Computed values

| Compound | Space group | System | Theory | Remark | Result |
|---|---|---|---|---|---|
| Co2CrGe Heusler alloy | - | -1.5% biaxial strain in the (110) plane | MS2 | - | calculated Eg 0.00 eV |
| cubic Ti2PbSiO6 | Fm-3m, cubic | at 8 GPa | LAK | - | cell volume per atom 11.7 Å3/atom |
| Sr2Ca2SiGe | Imma | - | DFT-HSE06 | - | largest Ge–ligand distance in the first coordination shell 3.145 Å |
| orthorhombic SnCdPb2Te4 | Cmme, orthorhombic | - | PET-OMat-S (machine-learned potential) | - | formation enthalpy -0.35 eV/atom |
| PtRu8 | I4/mmm | - | GAM | - | D(E) averaged from about 0.2 eV below to about 0.2 eV above EF 1.142 states/eV per atom |
| tetragonal InCd2NaS4 | I-42m, tetragonal | on the lattice of AgCd2InS4 | LMBJ | - | calculated minimum direct band gap 3.279 eV |
| Cu7Sb | Fm-3m | - | SevenNet-0 (machine-learned potential) | - | longitudinal wave velocity of the polycrystalline aggregate 4.288 km/s; polycrystalline transverse sound velocity 1.864 km/s; elastic Debye temperature θD 264.7 K |
| orthorhombic Bi2CdBa2 | Cmc21, orthorhombic | - | DFT-PBEsol | doubtful: the gap is so narrow that the bands may be crossed or inverted | calculated minimum direct band gap 0.062 eV |
| CaLaGa4 | F-43m | - | r2SCAN+SOC | - | D(E) averaged from about 0.2 eV below to about 0.2 eV above EF 0.532 states/eV per atom |
| TaNbN2 | Pmm2 | Pmm2 order with 25% unlike pairs | DFT-PBEsol | - | formation enthalpy -1.37 eV/atom |
| rhombohedral Po3Sb2 | R-3m, rhombohedral | - | PET-MAD-S 1.6+D3(BJ) (machine-learned potential) | - | cell volume per atom 33.9 Å3/atom |
| rhombohedral NiCo3Zr2 | R-3m, rhombohedral | +0.75% biaxial strain in the (10-10) plane | DFT-PBEsol | - | calculated Eg 0.00 eV |
| rhombohedral Al4Si3GeO14 | R-3m, rhombohedral | on the lattice of Sc4Si3GeO14 | DFT-r2SCAN | - | strong optical absorption onset E_onset at 10 μm⁻¹ 4.476 eV; reflectivity at 589 nm 10.13 %; refractive index n (λ = 589 nm) 1.934; absorption index k at 589 nm 0.000; refractive index n (λ = 193 nm) 2.087; absorption index k at 193 nm 0.284 |
| Cu2HgPbSeTe3 | Cm | on the lattice of Cu2HgGeSeTe3 | DFT-r2SCAN | - | nearest-neighbor distance averaged over all atoms 2.489 Å; ⟨d⟩ from the Pb site to its 4 NNs 2.801 Å |
| Li2HgSiS2Se2 | Fmm2 | - | DFT-HSE06 | - | cell volume per atom 22.3 Å3/atom |
| Ti2GaC | R3m | - | DFT-HSE06 | doubtful: it includes the strain energy of another functional's geometry | formation enthalpy -0.87 eV/atom |
| TaPtSe4 | P-3m1 | P-3m1 order with 50% unlike pairs | HSE06+D3(BJ) | doubtful: it includes the strain energy of another functional's geometry | energy measured from that of the P-3m1 ordering with an unlike-pair fraction of 0% 81.51 meV per atom |
| monoclinic Ti2SnPb3O9 | Pm, monoclinic | - | DFT-HSE06 | - | calculated Eg 3.48 eV |
| orthorhombic BaCuO2 (barium cuprate) | Cmmm, orthorhombic | +1.6% uniaxial strain along [010] | PET-MAD-S 1.6 (machine-learned potential) | - | strain-induced change in total energy 2.629 meV per atom; uniaxial stress (+ tensile, − compressive) 3.420 GPa |
| PbPd6Bi | Cmmm | Cmmm order | DFT-PBEsol | - | D(E) averaged from about 0.4 eV below to about 0.4 eV above EF 0.443 states/eV per atom; energy relative to the P4/mmm ordering 0.540 meV per atom |
| cubic TiS2 (titanium disulfide) | Pa-3, cubic | - | LDA (VWN) | doubtful: it includes the strain energy of another functional's geometry | energy relative to the C2/m phase 100.7 meV per atom |
| trigonal PbCu2SrSb2 | P-3m1, trigonal | - | DFT-r2SCAN | - | bulk elastic modulus 56 GPa |
| triclinic PtHfS4 | P1, triclinic | at 6 GPa | r2SCAN+D3(BJ) | - | calculated minimum direct band gap 0.678 eV |
| orthorhombic AgSbS | Pnma, orthorhombic | - | SevenNet-l3i5 (machine-learned potential) | - | lowest zone-center optical phonon frequency (negative if imaginary) 22.77 cm-1 |